DFT results

With r2SCAN+U, we obtain for MnCr3V4O16 (#10) a largest atomic moment of 3.39 μB, a magnetisation of 0.04 T and a lead of parallel spins over the best other order of -9 meV per magnetic atom.

With PBEsol, with the gap widened to HSE06's, we obtain for chalcopyrite-type ZnGeP2 (carriers: holes) an electronic permittivity with the gap widened to HSE06's of 10.4 and a static permittivity with the gap widened to HSE06's of 12.0.

With r²SCAN, we obtain for the (114) Zr12Tl3Sn surface (#47) a surface energy of 1.6 J/m2.

Calculations on the (10-1) Mg3HgO4 surface (#8) with r²SCAN yield a surface energy of 1.1 J/m2.

Calculations on Hf4CoN2 (#63) with r²SCAN yield a shear modulus of 130 GPa and a Young's modulus of 320 GPa.

Calculations on MnI2·2H2O (#12) with r²SCAN (remark: the magnetic order is undecided) yield a magnetic moment of 0.6 μB/atom.

Calculations on LiBeAs (P4/nmm) with rev-vdW-DF2 yield a computed band gap of 1.1 eV.

Calculations on Hf2N2Se (#164) with r²SCAN yield a volume of 15 Å³/atom.